DFT results

r2SCAN meta-GGA run on monoclinic holmium molybdenum carbide (Ho2Mo2C3) (C2/m) finished: ⟨q_Bader⟩(Ho) = 1.64 e, ⟨q_Bader⟩(Mo) = 0.89 e, ⟨q_Bader⟩(C) = -1.68 e